First-principles data

Within r²SCAN, N on O's site in amorphous In-Ga-Zn oxide (In:Ga:Zn = 2:1:2) (at an O site originally bonded to Zn at 2.01 Å, In at 2.08 Å, In at 2.19 Å, In at 2.24 Å) (remark: a learned potential made the glass; not checked against measurements, and a related check on crystals missed; one site in one model) is found to have a transition level (−/+) above Ev of 0.73 eV.
Au_S defect in a free-standing 1T-SnS2 monolayer was studied in dielectric-dependent range-separated hybrid r²SCAN (remark: such values missed their lab check), where its donor level (0/+) above Ev equals 2.53 eV, its donor level (0/+) below Ec equals 1.06 eV and its ε(+1/0) vs. vacuum equals -5.50 eV.
Within r²SCAN with HSE06 band edges, Se_{N} in sinoite (disilicon dinitride oxide) (remark: the host's gap may be too narrow; the carriers probably lie mostly on the host's atoms; this method missed its lab check) is found to have a transition level (−/+) above Ev of 4.34 eV and a transition level (−/+) below Ec of 2.27 eV.
Within HSE, Mg on Mo's site in 3R-MoS2 [R3m] (remark: a lower state may be missing) is found to have an acceptor level (−/0) above Ev of 0.13 eV, an acceptor level (−/0) below Ec of 1.21 eV, a double acceptor level (2−/−) above Ev of 0.72 eV and a double acceptor level (2−/−) below Ec of 0.62 eV.